DFT results

RuCo3 (P-3m1), (10-10) facet, 6.7 Å slab / PBEsol / DOS near E_F (about ±0.2 eV) 1.170 states/eV per atom / spin polarisation near the Fermi level -38.60 % / largest on-site spin moment 1.846 Bohr magnetons
Ti2ZnAl (P4/mmm), (110) facet, 3.9 Å slab / PBEsol / DOS near E_F (about ±0.2 eV) 1.812 states/eV per atom
TaNi4Ga (C2/m), (100) facet, 8.5 Å slab / LDA / DOS near E_F (about ±0.2 eV) 0.668 states/eV per atom
GeSeTe (C2/m), nanosheet, 1L nanosheet / vdW-DF3-opt2 / DOS near E_F (about ±0.2 eV) 0.387 states/eV per atom
TiNi4 (I4/m), (110) facet, 15.9 Å slab / HSE06 / DOS near E_F (about ±0.2 eV) 0.647 states/eV per atom
YZrGe (P4/nmm), (100) facet, 4.1 Å slab / PBEsol / DOS near E_F (about ±0.2 eV) 1.687 states/eV per atom
Y2Pt2Sn (P4/mbm) / N12 / DOS near E_F (about ±0.2 eV) 0.522 states/eV per atom
Ti4Co5Cu (P4/mmm) / PBEsol / DOS near E_F (about ±0.2 eV) 0.862 states/eV per atom / G_Hill 59.92 GPa / Young's modulus E in the Hill approximation 163.2 GPa / C11 246.1 GPa / C12 203.4 GPa / C13 139.1 GPa